DFT results

Within r²SCAN+rVV10, a surface Hf atom (bonded to 5 O, and to 2 F of the adsorbate; 1.3 Å below the adsorbate-free surface's top heavy atom) beside reacted ClF3 (split into ClF (on O) and 2 × F (on Hf)) on bare (-111) surface of monoclinic HfO₂ (θ = 0.76 nm⁻²) (remark: other products may be lower) is found to have a Hf-O bond length (min) of 2.00 Å, a d_max(Hf–O) of 2.23 Å, a shortest Hf–F bond length to the adsorbate of 1.99 Å and a Hf-F bond length to adsorbate (max) of 2.43 Å.